Simulation summary

Hf2MnPd9 (space group P4/mmm, no. 123) by r²SCAN → lattice constant a 3.959 Å, lattice constant c 11.88 Å
In2B2PAs3 (space group P-4m2, no. 115) by r²SCAN → lattice constant a 3.736 Å, lattice constant c 11.32 Å, density 5.327 g/cm³, mean distance to the nearest neighbour 2.292 Å, mean distance from As to its 2 nearest neighbours 2.180 Å
La2Ni3IrGe4 (space group P4mm) by r²SCAN → lattice constant a 4.250 Å, lattice constant c 9.748 Å
cubic zirconium pyrovanadate (space group Pa-3, no. 205) by r²SCAN → lattice constant a 8.914 Å; vs experiment: a = 8.773 Å (cubic, ceramic, 300 K, XRD Rietveld refinement)
full-Heusler TiMn2Ge (space group Fm-3m, no. 225) by GGA-PBEsol → lattice constant a 5.796 Å, density 7.857 g/cm³, mean distance to the nearest neighbour 2.510 Å, shortest distance between two atoms 2.510 Å
Ta3W3Mo (space group R3m, no. 160) by r²SCAN → lattice constant a 4.537 Å, lattice constant c 19.53 Å
Fe2CoSn3 (space group Cmmm, no. 65), palladium-on-cobalt substitution (Pd_Co), 1 in 6 by r²SCAN → lattice constant a 5.316 Å, lattice constant b 9.233 Å, lattice constant c 4.517 Å, mean distance from the doped site to its 10 nearest neighbours 2.752 Å, change in volume per atom 1.252 %
Ni2Cu13 (space group P-1, no. 2) by r²SCAN → lattice constant a 4.346 Å, lattice constant b 5.639 Å, lattice constant c 7.542 Å, density 9.271 g/cm³, mean distance to the nearest neighbour 2.495 Å, shortest distance between two atoms 2.477 Å
NiWP2 (space group P63/mmc, no. 194) by r²SCAN → lattice constant a 3.332 Å, lattice constant c 11.17 Å, density 9.417 g/cm³, mean distance to the nearest neighbour 2.339 Å, shortest distance between two atoms 2.299 Å
TiCoSi (space group P4/nmm, no. 129) by r²SCAN → lattice constant a 3.602 Å, lattice constant c 6.071 Å
ilmenite-type ZnSiO3 (space group R-3), Ge substituting for Si, 12.5% Ge by HSE → lattice constant a 4.772 Å, lattice constant c 13.83 Å, mean distance from the doped site to its 6 nearest neighbours 1.880 Å, change in volume per atom 1.308 %
CrIr2Rh (space group Ama2, no. 40), iron-on-rhodium substitution (Fe_Rh), 1 in 8 by r²SCAN → lattice constant a 4.317 Å, lattice constant b 9.388 Å, lattice constant c 5.399 Å, mean distance from the doped site to its 12 nearest neighbours 2.687 Å, change in volume per atom 0.122 %